DFT results

PtNb<sub>2</sub>S<sub>4</sub>Se<sub>2</sub> in C2/m, no. 12 by rVV10 → density of states within about 0.4 eV of the Fermi level 0.185 states/eV per atom
Bi<sub>5</sub>S<sub>7</sub> in C2/m, no. 12 by LDA → density of states within about 0.4 eV of the Fermi level 0.298 states/eV per atom
HfNbNiGe2 in C2/m, Al substituting for Ni, 1 in 6 by HSE12s → density of states within about 0.4 eV of the Fermi level 0.325 states/eV per atom
Ba3Bi4O12 in Im-3, neutral Ba vacancy, 38-atom cell by HSE06 → density of states within about 0.4 eV of the Fermi level 0.055 states/eV per atom